Calculated properties

Q: What does SevenNet-0+D3(BJ) (machine-learned potential) give for Ba2CaB2Se4S2 (P-1)?
A: The V/N is 26 Å^3/atom.

Task: estimate the PBEsol result for BaClBr (R-3m).
Answer: frequency of the lowest Γ-point optical mode (negative values denote imaginary frequencies) 46.18 cm^-1

Q: What does r2SCAN give for Ta5V2 (R-3m)?
A: The electronic DOS in a window of about ±0.2 eV centered on the Fermi energy is 1.434 states/eV per atom.

Q: What does r2SCAN give for Mo2ZrHf (P4/mmm) (same cell size and shape as HfTaMo2)?
A: The electronic DOS in a window of about ±0.2 eV centered on the Fermi energy is 1.497 states/eV per atom, the average Fermi velocity is 4.324 10⁵ m/s, the orientationally averaged unscreened plasma frequency is 8.199 eV, the basal-plane Drude plasma energy ħω_p is 8.153 eV, the ωp ∥ c is 8.290 eV and the ρ × λ (directional average) is 4.255 10⁻¹⁶ Ω m².